CoAl(001)/PbTiO₃(001)/CoAl(001) capacitor (P4mm film, Co-terminated electrodes) under short-circuit boundary conditions, 16 cation planes thick, ending in TiO2 below and PbO above, CsCl-type CoAl strained to fit the film, abrupt single-domain model, polarized away from the top interface by LDA on r²SCAN+rVV10 geometries (remark: the same calculation in HSE06 missed its lab check; sensitive to spin; carriers spilled into the film in r2SCAN+rVV10, so barriers and fields reflect a pinned band edge, not the interface) -> electron barrier (interface that the polarization points away from) 0.50 eV, electron barrier (interface that the polarization points toward) -0.36 eV, hole barrier (interface that the polarization points away from) 1.10 eV, hole barrier (interface that the polarization points toward) 1.96 eV
Pca2_1 ZrO₂(001) ferroelectric capacitor with WSi₂(110) top and bottom electrodes in short circuit, 8 cation planes thick, tetragonal WSi2 strained to fit the film, abrupt single-domain model, polarization counted from cubic fluorite by r²SCAN+rVV10 (remark: the same calculation in HSE06 missed its lab check; the electrode is strained by up to 7.2%) -> electron barrier (interface that the polarization points away from) 1.23 eV, electron barrier (interface that the polarization points toward) 2.29 eV, hole barrier (interface that the polarization points toward) 2.13 eV
shorted FeCAP made of (001)-oriented Pca21 ZrO₂ and Zr(0001) electrodes, 8 cation planes thick, hcp Zr strained to fit the film, abrupt single-domain model, polarization counted from cubic fluorite by PBEsol on r²SCAN+rVV10 geometries (remark: the same calculation in HSE06 missed its lab check; the electrode is strained by up to 6.2%; an electrode reconstructed) -> electron barrier (interface that the polarization points away from) 0.56 eV, electron barrier (interface that the polarization points toward) 0.42 eV
short-circuited TiN(111)/ZrO₂(001)/TiN(111) capacitor with a polar Pca2_1 film and N-terminated electrodes, 8 cation planes thick, rock-salt TiN strained to fit the film, abrupt single-domain model, polarization counted from cubic fluorite by TASK on r²SCAN+rVV10 geometries (remark: the same calculation in HSE06 missed its lab check; an electrode reconstructed) -> electron barrier (interface that the polarization points away from) 2.76 eV, electron barrier (interface that the polarization points toward) 4.46 eV, hole barrier (interface that the polarization points away from) 2.39 eV, hole barrier (interface that the polarization points toward) 0.70 eV
w-GaN(0001) capacitor with SrO-terminated SrNbO₃(001) electrodes under short-circuit boundary conditions, 8 cation planes thick, cubic perovskite SrNbO3 strained to fit the film, abrupt single-domain model by HSE06 band edges on the r²SCAN+rVV10 line-up (remark: this method missed its lab check; an electrode reconstructed; carriers spilled into the film in r2SCAN+rVV10, so barriers and fields reflect a pinned band edge, not the interface; in GaN, electron barriers came out too high and hole barriers too low) -> electron barrier (interface that the polarization points away from) 2.61 eV, electron barrier (interface that the polarization points toward) -0.17 eV, hole barrier (interface that the polarization points away from) 0.63 eV, hole barrier (interface that the polarization points toward) 3.41 eV
short-circuited TiN(111)/Hf₀.₅Zr₀.₅O₂(001)/TiN(111) capacitor with a polar Pca2_1 film and Ti-terminated electrodes, 8 cation planes thick, ordered alloy, rock-salt TiN strained to fit the film, abrupt single-domain model, polarization counted from cubic fluorite, with 1/2 F added for each outermost cation at its top interface, polarized away from the top interface by spin-polarized r²SCAN+rVV10 on geometries relaxed without spin (remark: the same calculation in HSE06 missed its lab check) -> electron barrier (interface that the polarization points away from) 0.66 eV, electron barrier (interface that the polarization points toward) 0.38 eV
NiAl(001)/PbZr₀.₅Ti₀.₅O₃(001)/NiAl(001) capacitor (P4mm film, Ni-terminated electrodes) under short-circuit boundary conditions, 17 cation planes thick, ending in (Zr,Ti)O2, ordered alloy, CsCl-type NiAl strained to fit the film, abrupt single-domain model by r²SCAN+rVV10 (remark: the same calculation in HSE06 missed its lab check; carriers spilled into the film in r2SCAN+rVV10, so barriers and fields reflect a pinned band edge, not the interface) -> electron barrier (interface that the polarization points away from) 1.30 eV, electron barrier (interface that the polarization points toward) -0.11 eV, hole barrier (interface that the polarization points away from) 1.53 eV, hole barrier (interface that the polarization points toward) 2.93 eV
a shorted capacitor of wurtzite Ga0.67Sc0.33N (0001) between Ru-ended RuAl(001) electrodes, 8 cation planes thick, ordered alloy with zigzag chains of the rarer cation, CsCl-type RuAl strained to fit the film, single domain by LDA on r²SCAN+rVV10 geometries (remark: the same calculation in HSE06 missed its lab check; an interface reacted) -> electron barrier (interface that the polarization points away from) 1.52 eV, electron barrier (interface that the polarization points toward) 1.00 eV, hole barrier (interface that the polarization points away from) 1.55 eV, hole barrier (interface that the polarization points toward) 2.07 eV
shorted FeCAP made of (001)-oriented Pca21 Hf₀.₅Zr₀.₅O₂ and Mo(110) electrodes, 8 cation planes thick, ordered alloy, bcc Mo strained to fit the film, abrupt single-domain model, polarization counted from cubic fluorite, with Ta in place of all the outermost cations and 1/2 O added for each outermost cation at its top interface, polarized toward the top interface by PBEsol on r²SCAN+rVV10 geometries (remark: the same calculation in HSE06 missed its lab check) -> electron barrier (interface that the polarization points toward) 1.14 eV
MFM capacitor at 0 V (ferroelectric: tetragonal P4mm BaTiO₃ (001), both electrodes: Pt (001)), 17 cation planes thick, ending in BaO, fcc Pt strained to fit the film, abrupt single-domain model, with Pb in place of all the outermost cations at its top interface, polarized away from the top interface by r²SCAN+rVV10 (remark: the same calculation in HSE06 missed its lab check) -> electron barrier (interface that the polarization points away from) 0.82 eV, electron barrier (interface that the polarization points toward) 1.13 eV, hole barrier (interface that the polarization points away from) 1.41 eV, hole barrier (interface that the polarization points toward) 1.10 eV
P4mm KNbO₃(001) slab between two LaO-terminated LaNiO₃(001) electrodes held at the same potential, 17 cation planes thick, ending in NbO2, cubic perovskite LaNiO3 strained to fit the film, started as one domain, polarity named as it started by LDA on r²SCAN+rVV10 geometries (remark: the same calculation in HSE06 missed its lab check; the film split into two opposed domains, so its polarization and field are only means; sensitive to the k-mesh; carriers spilled into the film in r2SCAN+rVV10, so barriers and fields reflect a pinned band edge, not the interface; rough, as the potential in the film isn't linear) -> electron barrier (interface that the polarization points away from) -0.36 eV, electron barrier (interface that the polarization points toward) -0.41 eV, hole barrier (interface that the polarization points away from) 1.87 eV, hole barrier (interface that the polarization points toward) 1.92 eV
shorted capacitor of wurtzite Al0.67Sc0.33N (0001) on Al(111) and under Ru(0001), 8 cation planes thick, ordered alloy with zigzag chains of the rarer cation, fcc Al and hcp Ru strained to fit the film, abrupt single-domain model, polarized away from the top interface by PBEsol on r²SCAN+rVV10 geometries (remark: the same calculation in HSE06 missed its lab check) -> electron barrier (interface that the polarization points away from) 1.05 eV, electron barrier (interface that the polarization points toward) 0.76 eV, hole barrier (interface that the polarization points away from) 1.67 eV, hole barrier (interface that the polarization points toward) 1.96 eV
shorted FeCAP made of (111)-oriented Pca21 Hf₀.₅Zr₀.₅O₂ and Ru(0001) electrodes, 6 cation planes thick, ordered alloy, hcp Ru strained to fit the film, abrupt single-domain model, polarization counted from cubic fluorite, with Mo in place of the metal of the electrode's first plane at its top interface, polarized away from the top interface by LDA on r²SCAN+rVV10 geometries (remark: the same calculation in HSE06 missed its lab check) -> electron barrier (interface that the polarization points away from) 0.93 eV, electron barrier (interface that the polarization points toward) 1.71 eV, hole barrier (interface that the polarization points away from) 3.05 eV, hole barrier (interface that the polarization points toward) 2.27 eV
short-circuited RuO₂(100)/Hf₀.₅Zr₀.₅O₂(001)/RuO₂(100) capacitor with a polar Pca2_1 film and O-terminated electrodes, 8 cation planes thick, ordered alloy, rutile RuO2 strained to fit the film, abrupt single-domain model, polarization counted from cubic fluorite, with 1/2 O removed and 1/2 F added for each outermost cation at its top interface, polarized toward the top interface by r²SCAN+rVV10 (remark: the same calculation in HSE06 missed its lab check; an electrode reconstructed) -> electron barrier (interface that the polarization points away from) 3.61 eV, electron barrier (interface that the polarization points toward) 2.20 eV, hole barrier (interface that the polarization points away from) 0.99 eV, hole barrier (interface that the polarization points toward) 2.40 eV
FE Hf₀.₅Zr₀.₅O₂(111) (Pca2_1) between (111)-oriented rhodium plates with no voltage across them, 6 cation planes thick, ordered alloy, fcc Rh strained to fit the film, abrupt single-domain model, polarization counted from cubic fluorite, with 1/2 O added and 1/2 H added for each outermost cation at its top interface, polarized toward the top interface by PBEsol with a finer k-mesh on r²SCAN+rVV10 geometries (remark: the same calculation in HSE06 missed its lab check) -> electron barrier (interface that the polarization points away from) 1.85 eV, electron barrier (interface that the polarization points toward) 2.21 eV, hole barrier (interface that the polarization points away from) 2.17 eV, hole barrier (interface that the polarization points toward) 1.81 eV
MFM capacitor at 0 V (ferroelectric: tetragonal P4mm PbTiO₃ (001), both electrodes: Pt (001)), 17 cation planes thick, ending in TiO2, fcc Pt strained to fit the film, abrupt single-domain model, with Al in place of all the outermost cations at its top interface, polarized toward the top interface by PBEsol on r²SCAN+rVV10 geometries (remark: the same calculation in HSE06 missed its lab check; carriers spilled into the film in r2SCAN+rVV10, so barriers and fields reflect a pinned band edge, not the interface) -> electron barrier (interface that the polarization points away from) 0.60 eV, electron barrier (interface that the polarization points toward) -0.16 eV, hole barrier (interface that the polarization points away from) 1.06 eV, hole barrier (interface that the polarization points toward) 1.82 eV
shorted FeCAP made of (111)-oriented Pca21 HfO₂ and Ru(0001) electrodes, 6 cation planes thick, hcp Ru strained to fit the film, abrupt single-domain model, polarization counted from cubic fluorite, with 1/2 F added for each outermost cation at its top interface, polarized away from the top interface by r²SCAN+rVV10 (remark: the same calculation in HSE06 missed its lab check) -> electron barrier (interface that the polarization points away from) 2.59 eV, electron barrier (interface that the polarization points toward) 2.36 eV, hole barrier (interface that the polarization points away from) 2.35 eV, hole barrier (interface that the polarization points toward) 2.57 eV
a shorted capacitor of wurtzite Al0.75Y0.25N (0001) between Zr(0001) electrodes, 8 cation planes thick, ordered alloy with zigzag chains of the rarer cation, hcp Zr strained to fit the film, single domain by PBEsol with a finer k-mesh on r²SCAN+rVV10 geometries (remark: the same calculation in HSE06 missed its lab check; an interface reacted; a band edge is near the Fermi level in r2SCAN+rVV10, so carriers may spill into the film) -> electron barrier (interface that the polarization points away from) -0.01 eV, electron barrier (interface that the polarization points toward) 1.11 eV, hole barrier (interface that the polarization points away from) 2.73 eV, hole barrier (interface that the polarization points toward) 1.61 eV
short-circuited Ru/wz-AlN/Ru heterostructure with all layers (0001)-oriented, 8 cation planes thick, hcp Ru strained to fit the film, abrupt single-domain model, with 1/3 H added for each outermost cation at its top interface, polarized away from the top interface by PBEsol on r²SCAN+rVV10 geometries (remark: the same calculation in HSE06 missed its lab check; sensitive to the k-mesh) -> electron barrier (interface that the polarization points away from) 2.57 eV, electron barrier (interface that the polarization points toward) 2.72 eV, hole barrier (interface that the polarization points away from) 1.66 eV, hole barrier (interface that the polarization points toward) 1.51 eV
zero-bias (short-circuit) FE-ZrO₂(001) (Pca2_1) capacitor with two SrO-terminated SrVO₃(001) contacts, 8 cation planes thick, cubic perovskite SrVO3 strained to fit the film, abrupt single-domain model, polarization counted from cubic fluorite by r²SCAN+rVV10 (remark: the same calculation in HSE06 missed its lab check; the electrode is strained by up to 6.3%; sensitive to spin) -> electron barrier (interface that the polarization points away from) 1.44 eV, electron barrier (interface that the polarization points toward) 2.01 eV, hole barrier (interface that the polarization points away from) 2.96 eV, hole barrier (interface that the polarization points toward) 2.39 eV
a shorted capacitor of wurtzite Al0.67Sc0.33N (0001) between Ti-ended TiN(111) electrodes, 8 cation planes thick, ordered alloy with zigzag chains of the rarer cation, rock-salt TiN strained to fit the film, single domain, with Mg in place of all the outermost cations at its top interface, polarized toward the top interface by RPBE on r²SCAN+rVV10 geometries (remark: the same calculation in HSE06 missed its lab check; the electrode is strained by up to 5.6%; an interface reacted) -> electron barrier (interface that the polarization points away from) 0.45 eV, electron barrier (interface that the polarization points toward) 1.06 eV, hole barrier (interface that the polarization points away from) 2.46 eV, hole barrier (interface that the polarization points toward) 1.85 eV
shorted FeCAP made of (001)-oriented Pca21 ZrO₂ and Mo(110) electrodes, 8 cation planes thick, bcc Mo strained to fit the film, abrupt single-domain model, polarization counted from cubic fluorite, with 1/2 O added and 1/2 H added for each outermost cation at its top interface, polarized toward the top interface by PBEsol on r²SCAN+rVV10 geometries (remark: the same calculation in HSE06 missed its lab check) -> electron barrier (interface that the polarization points away from) 1.18 eV, electron barrier (interface that the polarization points toward) 1.12 eV, hole barrier (interface that the polarization points away from) 2.66 eV, hole barrier (interface that the polarization points toward) 2.72 eV
RhAl(001)/PbZr₀.₅Ti₀.₅O₃(001)/RhAl(001) capacitor (P4mm film, Rh-terminated electrodes) under short-circuit boundary conditions, 16 cation planes thick, ending in (Zr,Ti)O2 below and PbO above, ordered alloy, CsCl-type RhAl strained to fit the film, abrupt single-domain model, polarized toward the top interface by PBEsol on r²SCAN+rVV10 geometries (remark: the same calculation in HSE06 missed its lab check; the electrode is strained by up to 5.2%) -> electron barrier (interface that the polarization points away from) 1.28 eV, electron barrier (interface that the polarization points toward) 0.85 eV, hole barrier (interface that the polarization points away from) 1.12 eV, hole barrier (interface that the polarization points toward) 1.55 eV
Pca2_1 Hf₀.₅Zr₀.₅O₂(001) ferroelectric capacitor with NbN(110) top and bottom electrodes in short circuit, 8 cation planes thick, ordered alloy, rock-salt NbN strained to fit the film, abrupt single-domain model, polarization counted from cubic fluorite by PBEsol with a finer k-mesh on r²SCAN+rVV10 geometries (remark: the same calculation in HSE06 missed its lab check) -> electron barrier (interface that the polarization points toward) 0.26 eV
MFM capacitor at 0 V (ferroelectric: tetragonal P4mm PbZr₀.₅Ti₀.₅O₃ (001), both electrodes: Au (001)), 17 cation planes thick, ending in (Zr,Ti)O2, ordered alloy, fcc Au strained to fit the film, abrupt single-domain model by RPBE on r²SCAN+rVV10 geometries (remark: the same calculation in HSE06 missed its lab check; sensitive to the k-mesh) -> electron barrier (interface that the polarization points away from) 1.81 eV, electron barrier (interface that the polarization points toward) 0.65 eV, hole barrier (interface that the polarization points away from) 0.70 eV, hole barrier (interface that the polarization points toward) 1.86 eV
a shorted capacitor of polar (Pca21) Hf0.5Zr0.5O2 (001) between W(110) electrodes, 8 cation planes thick, ordered alloy, bcc W strained to fit the film, abrupt single-domain model, polarization counted from cubic fluorite, with Hf in place of all the outermost cations at its top interface, polarized away from the top interface by HSE06 band edges on the r²SCAN+rVV10 line-up (remark: this method missed its lab check) -> electron barrier (interface that the polarization points away from) 1.92 eV, electron barrier (interface that the polarization points toward) 2.48 eV, hole barrier (interface that the polarization points away from) 3.86 eV, hole barrier (interface that the polarization points toward) 3.30 eV
Pca2_1 Hf₀.₅Zr₀.₅O₂(001) ferroelectric capacitor with RuAl(110) top and bottom electrodes in short circuit, 8 cation planes thick, ordered alloy, CsCl-type RuAl strained to fit the film, abrupt single-domain model, polarization counted from cubic fluorite, with 1/2 O removed and 1/2 N added for each outermost cation at its top interface, polarized away from the top interface by r²SCAN+rVV10 (remark: the same calculation in HSE06 missed its lab check) -> electron barrier (interface that the polarization points away from) 1.64 eV, electron barrier (interface that the polarization points toward) 1.65 eV, hole barrier (interface that the polarization points away from) 2.97 eV, hole barrier (interface that the polarization points toward) 2.96 eV
a shorted capacitor of polar (Pca21) Hf0.5Zr0.5O2 (001) between HfN(001) electrodes, 8 cation planes thick, ordered alloy, rock-salt HfN strained to fit the film, abrupt single-domain model, polarization counted from cubic fluorite by TASK on r²SCAN+rVV10 geometries (remark: the same calculation in HSE06 missed its lab check; the film became distorted at an interface) -> electron barrier (interface that the polarization points away from) 2.20 eV, electron barrier (interface that the polarization points toward) 1.14 eV, hole barrier (interface that the polarization points away from) 3.13 eV, hole barrier (interface that the polarization points toward) 4.19 eV
short-circuited ZrB₂(0001)/ZrO₂(001)/ZrB₂(0001) capacitor with a polar Pca2_1 film and B-terminated electrodes, 8 cation planes thick, AlB2-type ZrB2 strained to fit the film, abrupt single-domain model, polarization counted from cubic fluorite by LDA on r²SCAN+rVV10 geometries (remark: the same calculation in HSE06 missed its lab check) -> electron barrier (interface that the polarization points toward) 1.78 eV, hole barrier (interface that the polarization points toward) 2.07 eV
Pca2_1 ZrO₂(001) ferroelectric capacitor with CoAl(110) top and bottom electrodes in short circuit, 8 cation planes thick, CsCl-type CoAl strained to fit the film, abrupt single-domain model, polarization counted from cubic fluorite by LDA on r²SCAN+rVV10 geometries (remark: the same calculation in HSE06 missed its lab check; the electrode is strained by up to 6.5%; sensitive to spin) -> electron barrier (interface that the polarization points away from) 0.86 eV, electron barrier (interface that the polarization points toward) 1.91 eV, hole barrier (interface that the polarization points toward) 1.91 eV
MFM capacitor at 0 V (ferroelectric: tetragonal P4mm KNbO₃ (001), both electrodes: Fe (001)), 17 cation planes thick, ending in NbO2, bcc Fe strained to fit the film, abrupt single-domain model by LDA on r²SCAN+rVV10 geometries (remark: the same calculation in HSE06 missed its lab check; sensitive to the k-mesh; carriers spilled into the film in r2SCAN+rVV10, so barriers and fields reflect a pinned band edge, not the interface) -> electron barrier (interface that the polarization points away from) 0.19 eV, electron barrier (interface that the polarization points toward) -0.41 eV, hole barrier (interface that the polarization points away from) 1.32 eV, hole barrier (interface that the polarization points toward) 1.92 eV
w-ZnO(0001) capacitor (W(110) electrodes, shorted, V = 0), 8 cation planes thick, bcc W strained to fit the film, single domain by r²SCAN+rVV10 (remark: the same calculation in HSE06 missed its lab check; an interface reacted; sensitive to the k-mesh; a band edge is near the Fermi level in r2SCAN+rVV10, so carriers may spill into the film) -> electron barrier (interface that the polarization points away from) -0.82 eV, electron barrier (interface that the polarization points toward) -0.63 eV, hole barrier (interface that the polarization points away from) 2.00 eV, hole barrier (interface that the polarization points toward) 1.82 eV